At the optB86b-vdW level, a thin (001)-oriented layer of CuAg (thickness ≈ 9 Å, Ir substituted for the outermost Ag) (remark: doubtful: the average over energy may be far from the value at the Fermi level itself, and can even change the other way) shows a D(E) averaged from about 0.2 eV below to about 0.2 eV above EF of 0.652 states/eV per atom. According to PBE+D3(BJ), antimony on the sulfur site (SbS) (next to 3 Mo) in ordered W0.5Mo0.5STe (#156) (Sb doping level: 25%) has a cell parameter a of 3.319 Å, a unit-cell parameter c of 13.21 Å, an average nearest-neighbor distance at the 3-coordinate dopant site of 2.824 Å and a ΔV/V (per-atom volumes) of 3.253 %. At the DFT (PBEsol) level, PtTiSi2(100) surface (#31) (8.1 Å thick film) shows a work function Φ of 4.5 eV. According to DFT (r2SCAN), ZnN4H8Br2 (C2/m) has a cell parameter a of 9.309 Å, a unit-cell parameter b of 8.257 Å and a unit-cell parameter c of 4.179 Å. At the PW91 level, In2NP (#156) shows a cell volume per atom of 21 Å3/atom. According to DFT-LDA, monoclinic CoSb2(001) surface (5.8 Å thick film) has a γ_surf of 1.1 J m-2. According to DFT (PBEsol), the (100) surface of Si9C (Imm2) (7.3 Å film) has a D(E) averaged from about 0.2 eV below to about 0.2 eV above EF of 0.260 states/eV per atom. According to DFT (r2SCAN), neutral gallium on the indium site (GaIn) (site 1 of 3) in ordered In1.5Ga0.5O3 (#146) (40-atom cell, chemical potentials of the pure elements) (remark: doubtful: it includes the strain energy of another functional's geometry) has a formation energy E_f of -0.1 eV. At the DFT-LDA level, a free-standing 2D crystal of InSbSeTe2 (#160) (layer count 2) shows a calculated lowest direct band-gap energy E_dir of 0.691 eV. According to DFT-LDA, gallium on the aluminum site (GaAl) (10-fold site) in Al9AuCoCa (#187) (1 of 18 replaced) (remark: doubtful: it includes the strain energy of another functional's geometry) has a substitution energy of 0.1 eV. At the PBE0@PBE level, a free-standing 2D crystal of 10H-PbI2 (#156) (layer count 3) shows an electron affinity of 3.3 eV. According to DFT (r2SCAN), SnMg2O4 (#55) (remark: doubtful: it includes the strain energy of another functional's geometry) has a ΔHf of -2.5 eV atom⁻¹.